Computed values

Crystal & Symmetry & System & Theory & Remark & Result & experiment \\
\hline
epsilon-iron monosilicide (001) & - & 8.8 Å film & PBEsol & - & computed band gap 0.0 eV & bulk FeSi (cubic, P213): band gap = 0.06 eV (approximate, below 100 K; gap closes at higher temperature) \\
Ca2AuO2Br & R-3m & - & PBEsol & doubtful & hole mass (harmonic mean over directions) 6.792 m_e & - \\
rhombohedral Cd$_2$InSbO$_6$ & R3 & lithium dopant on a cadmium site (3-fold site), 1 in 6 & M05-2X & - & computed widest gap near the Fermi level 4.164 eV; computed gap between filled and empty levels 0.000 eV; net spin moment of the cell 1 μB; largest spin moment on one atom 0.248 μB & - \\
rhombohedral YAgOSe (11$\bar{2}$0) & R$\bar{3}$m & 3.9 Å film & HISS & - & ionization potential 6.1 eV & - \\